Simulation summary

compound, symmetry, system, theory, result
AgCu9Be5Si5Te20, I-4, -, r2SCAN+rVV10, formation energy -0.2 eV/atom
Ti8Pt8InSi7, F-43m, -, PBEsol, density 9.19 g/cm3; formation energy with respect to competing phases 115 meV atom⁻¹; DOS(EF) 0.51 per eV per atom
MgScZrTi2N5, R3m, -, r2SCAN, calculated energy band gap 0.0 eV
Na2RhF6, P-31m, -, r2SCAN, calculated energy band gap 0.5 eV
LiCoAl2, Fm-3m, (110) surface, RPBE, RPBE ΔE_ads(*H) -0.35 eV
Cu4GeS2F4, P4/mnc, -, r2SCAN+rVV10, density 4.01 g/cm3; atomisation energy per atom 3.85 eV/atom
Be2AsN3, Cmc21, -, r2SCAN, volume per atom 9 Å3/atom
In23MoAs8Te24, Cm, -, r2SCAN+rVV10, density 5.67 g/cm3; formation energy with respect to competing phases 53 meV atom⁻¹; atomisation energy per atom 3.06 eV/atom; DOS(EF) 0.00 per eV per atom